optB88-vdW//rev-vdW-DF2 predicts that the reaction acac* → CH3C(O)CHC(CH2)O* + H* on Al-terminated Ni2Al3(10-11) (acac: acetylacetonate) (remark: the same calculation in rev-vdW-DF2 missed its lab check) has an activation energy from the adsorbed reactant of 0.79 eV.

optB88-vdW//rev-vdW-DF2 predicts that the reaction SiH2I2* → SiHI2* + H* on Ni-terminated δ-Ni2Si(100) (axes b < a < c) precovered with 5.7 Cl per nm² (1.05 nm² cell) (remark: the same calculation in rev-vdW-DF2 missed its lab check on clean surfaces' barriers; an adsorbed state may be short-lived; it may split as it lands) has an activation energy from the adsorbed reactant of 0.31 eV.

optB88-vdW//rev-vdW-DF2 gives Si3H8* dissociating to SiH3SiH2SiH2* + H* on Co/Si-terminated CoSi(100) at 0.6 iPr-dad/nm² (1.56 nm² cell, iPr-dad: 1,4-diisopropyl-1,4-diazabutadiene) (remark: the same calculation in rev-vdW-DF2 missed its lab check on clean surfaces' barriers; an adsorbate has partly split; an adsorbed state may be short-lived; it may split as it lands) an activation energy from the adsorbed reactant of 0.26 eV.

optB88-vdW//rev-vdW-DF2 gives the elementary step SiCl4* → SiCl3* + Cl* on Si-terminated WSi2(112) (tetragonal phase) at an initial Cl* coverage of 8.0 nm⁻² (periodic surface cell of 1.24 square nanometres) (remark: the same calculation in rev-vdW-DF2 missed its lab check on clean surfaces' barriers; the surface itself rearranges; the layer has a lower arrangement that the search missed; the barrier may be too high, as the path starts above the reactants' lowest state; the layer rearranges into a higher form than its reference, and a lower one may exist; may include a further rebuilding of the surface) an activation energy from the adsorbed reactant of 3.02 eV.

RPBE//rev-vdW-DF2 gives the decomposition of adsorbed SiCl2F2 to adsorbed SiCl2F and adsorbed F on silicon-terminated HfSi(210) (indexed with b < c < a) (remark: DFT didn't follow the whole path; the reactant is unbound in this method, so this means little) an activation energy from the adsorbed reactant of 0.44 eV.

r²SCAN+rVV10//rev-vdW-DF2 predicts that the elementary step CH2CO* + * → CH2C* + O* on Rh(100) (remark: the same calculation in rev-vdW-DF2 missed its lab check) has an activation energy from the adsorbed reactant of 1.26 eV and a transition-state energy relative to the gas-phase reactant of -1.37 eV.

rev-vdW-DF2 gives cleavage of bromine from surface-bound SiBrI2, with SiI2 and Br both staying adsorbed, on Mo5Si3(110) terminated by silicon (remark: this method missed its lab check; further bonds break past the saddle) an activation energy from the adsorbed reactant of 0.11 eV.

r²SCAN+rVV10//rev-vdW-DF2 gives the reaction Ni(tmeda)Cl2* → NiCl2* + tmeda* on Ni/Si-terminated NiSi(010) (axes b < a < c) (tmeda: tetramethylethylenediamine) (remark: the same calculation in rev-vdW-DF2 missed its lab check; the surface itself rearranges; may be bound too weakly, as this method favours another spin; it probably has a faster way to split; further bonds break past the saddle) an activation energy from the adsorbed reactant of 1.10 eV and a transition-state energy relative to the gas-phase reactant of -1.48 eV.

RPBE//rev-vdW-DF2 gives AlCl3* dissociation to AlCl2* + Cl* over Al-precovered, Al-terminated Al3Ti(110) (17.1 adatoms/nm²) (periodic surface cell of 1.4 square nanometres) (remark: the surface itself rearranges) an activation energy from the adsorbed reactant of 0.12 eV.

r²SCAN+rVV10//rev-vdW-DF2 predicts that decomposition of adsorbed SiI3CH3 to adsorbed CH3 and adsorbed SiI3 on Si/Ti-terminated Ti5Si3(0001) (remark: the same calculation in rev-vdW-DF2 missed its lab check; run without spin, with rev-vdW-DF2's change with spin added; the program warned about an electronic state; it probably has a faster way to split; only an estimate, as no saddle converged; further bonds break past the saddle) has an activation energy from the adsorbed reactant of 0.69 eV and a transition-state energy relative to the gas-phase reactant of -1.11 eV.

RPBE//rev-vdW-DF2 gives HCHO* → CH2* + O* on Ru(0001) at a p-cymene precoverage of 0.6 nm⁻² (1.59 nm² cell, cymene: p-cymene) an activation energy from the adsorbed reactant of 0.92 eV and a reverse reaction barrier with respect to separately adsorbed products of 1.96 eV.

optB88-vdW//rev-vdW-DF2 predicts that the *BH2N(C(CH3)(NCH(CH3)2))(CH(CH3)2) → *iPr-amd + *BH2 step on cobalt (0001) (iPr-amd: N,N'-diisopropylacetamidinate) (remark: the same calculation in rev-vdW-DF2 missed its lab check; a lower, chelated state may have been missed) has an activation energy from the adsorbed reactant of 0.96 eV.

r²SCAN+rVV10//rev-vdW-DF2 gives the reaction cyclo[C(CH2CH3)(Si)CHCHCHCH]* → (EtCp)* + Si* on Co/Si-terminated CoSi2(110) (remark: the same calculation in rev-vdW-DF2 missed its lab check) an activation energy from the adsorbed reactant of 0.80 eV.

rev-vdW-DF2 gives Mo(PF3)6* → Mo(PF3)5* + PF3* on Mo(110) precovered with 4.6 H atoms/nm² (periodic surface cell of 1.75 square nanometres) (remark: this method missed its lab check on clean surfaces' barriers; a ligand is bound by another atom than usual; only an estimate, as no saddle converged) an activation energy from the adsorbed reactant of 0.25 eV.

r²SCAN+rVV10//rev-vdW-DF2 predicts that the decomposition of the HF adsorbate to F and H adatoms on iridium (100) (remark: the same calculation in rev-vdW-DF2 missed its lab check) has an activation energy from the adsorbed reactant of 0.40 eV and a transition-state energy relative to the gas-phase reactant of 0.16 eV.

rev-vdW-DF2 predicts that the reaction AlCpI* → Al(Cp)* + I* on Al/Cu-terminated η2-CuAl(001) (axes b < c < a) (remark: this method missed its lab check; an adsorbate has partly split) has an activation energy from the adsorbed reactant of 0.33 eV.

optB88-vdW//rev-vdW-DF2 predicts that dissociation of adsorbed NbCl5 into NbCl4* and Cl* on Si-terminated NbSi2(10-12) bearing 6.5 CH3 per nm² (periodic surface cell of 1.53 square nanometres) (remark: the same calculation in rev-vdW-DF2 missed its lab check on clean surfaces' barriers; the surface itself rearranges; includes a transfer of charge that depends on the cell, and is probably overstated; the layer rearranges into a higher form than its reference, and a lower one may exist; may include a further rebuilding of the surface; getting through the layer probably has a higher barrier) has an activation energy from the adsorbed reactant of 1.25 eV.

optB88-vdW//rev-vdW-DF2 predicts that the reaction Ti(NH3)CpCl* → TiCpCl* + NH3* on N/Ti-terminated TiN(100) (remark: the same calculation in rev-vdW-DF2 missed its lab check) has an activation energy from the adsorbed reactant of 0.08 eV.

rev-vdW-DF2 predicts that the reaction Hf(HCl)(NH2)Cp2Cl* → Hf(NH2)Cp2Cl* + HCl* on Hf/N-terminated HfN(100) (remark: this method missed its lab check; an adsorbate's ring lies on the surface, and has nearly left its metal; only an estimate, as no saddle converged; a reactant or product has no intact minimum; further bonds break past the saddle) has an activation energy from the adsorbed reactant of 0.03 eV.

r²SCAN+rVV10//rev-vdW-DF2 gives the elementary step CH3CHNH* + * → CH3CNH* + H* on Pt(111) (remark: the same calculation in rev-vdW-DF2 missed its lab check) an activation energy from the adsorbed reactant of 0.76 eV and a transition-state energy relative to the gas-phase reactant of -1.09 eV.

RPBE//rev-vdW-DF2 gives CF3C(O)CC(CF3)O(ads) → CF2C(O)CC(CF3)O(ads) + F(ads) on Al/Cu-terminated θ-CuAl2(101) an activation energy from the adsorbed reactant of 0.35 eV.

optB88-vdW//rev-vdW-DF2 predicts that Al(N(CH3)2)Cl* → Al(N(CH3)2)* + Cl* on the Al/Ru-terminated RuAl(110) surface (remark: the same calculation in rev-vdW-DF2 missed its lab check; the top lies below the separated reactants or products) has an activation energy from the adsorbed reactant of 0.29 eV.

rev-vdW-DF2 predicts that cleavage of ZrHBr3* into ZrBr3* + H* on a D0₂₃ ZrAl3(110) slab terminated by Al (remark: this method missed its lab check) has an activation energy from the adsorbed reactant of 0.66 eV.

RPBE//rev-vdW-DF2 predicts that Al(CH3)2Cl* → Al(CH3)2* + Cl* on Al/Rh-terminated RhAl(110) with 3.0 preadsorbed CH2CHCH2 per nm² (periodic surface cell of 1.01 square nanometres) has an activation energy from the adsorbed reactant of 0.80 eV, a transition-state energy relative to the gas-phase reactant of 0.85 eV and a transition-state energy relative to that on the clean surface, both referenced to the gas phase of 1.27 eV.

r²SCAN+rVV10//rev-vdW-DF2 predicts that the reaction Al(CH3)2Cl* → Al(CH3)Cl* + CH3* on Al/Ni-terminated NiAl(110) precovered with 3.0 Me-amd per nm² (1.64 nm² cell, Me-amd: N,N'-dimethylacetamidinate) (remark: the same calculation in rev-vdW-DF2 missed its lab check on clean surfaces' barriers) has an activation energy from the adsorbed reactant of 0.42 eV.

RPBE//rev-vdW-DF2 gives CoCl2* → CoCl* + Cl* on Al/Co-terminated CoAl(110) with 5.5 preadsorbed C2H5 per nm² (periodic surface cell of 0.91 square nanometres) (remark: the layer rearranges into a higher form than its reference, and a lower one may exist; the saddle has no imaginary mode on a rigid slab; the search may have missed a lower arrangement of the layer; the top lies below the separated reactants or products) an activation energy from the adsorbed reactant of -0.16 eV.

rev-vdW-DF2 predicts that the elementary step Mo(NH3)(PF3)4* → Mo(NH2)(PF3)4* + H* on β-Mo2N(001) (Mo/N termination) (remark: this method missed its lab check) has an activation energy from the adsorbed reactant of 0.66 eV.

RPBE//rev-vdW-DF2 predicts that dissociation of adsorbed Si2Cl6 into SiCl2SiCl3* and Cl* on Si-terminated Mo3Si(110) bearing 3.0 CO per nm² (periodic surface cell of 1.35 square nanometres) (remark: DFT didn't follow the whole path; the reactant is unbound in this method, so this means little) has an activation energy from the adsorbed reactant of 0.76 eV.